{"compound": "an O vacancy with added 2 F near the interface of amorphous HfO2 on amorphous SiO2", "system": "1.5 Å into the amorphous SiO2 from interface 1", "method": "HISS", "remark": "one site in one model; not checked against measurements", "−ΔE for the capture of 2 free F atoms, with q = 0 before and after capture [eV]": 11.39, "E_bind(2 F) referenced to free atoms, positive for binding, at EF = EV of a-HfO₂ [eV]": 3.35, "Eb relative to 2 free F atoms (positive if bound), EF at midgap of a-HfO₂ [eV]": 9.71, "energy required to remove 2 F as free atoms, with EF at the CBM of amorphous HfO₂ [eV]": 11.39}